At the PBEsol on r2SCAN+rVV10 geometries level, a free-standing (-101) slab of monoclinic (P21/c) ZrO2 with 8 cation layers (35 Å² surface cell, 1 × (one O swapped for 2 Cl) on each of the top and bottom faces) (remark: not checked against measurements) shows a specific surface energy (mean of both faces, relative to the crystal and free HCl and H2O at 0 K) of 0.45 J/m2, a relative energy ΔE with the bulk m-phase (P21/c) and isolated HCl and H2O at 0 K as reference states of 124.4 meV per cation, an E_sub per substitution of 2 Cl for one O on the pristine slab, using HCl and producing H2O (negative when energetically favoured) of -1.967 eV and an absolute vacuum-level difference between the two surfaces of 0.00 eV. According to r2SCAN on r2SCAN+rVV10 geometries, a free-standing (-111) slab of monoclinic (P21/c) Hf0.5Zr0.5O2 with 6 cation layers (Hf/Zr alternating plane by plane, 2×1 in-plane cell, unpassivated) (remark: not checked against measurements) has a specific surface energy (mean of both faces) of 1.20 J/m2, an E − E(bulk monoclinic P21/c) of 273.5 meV per cation and an absolute vacuum-level difference between the two surfaces of 0.01 eV.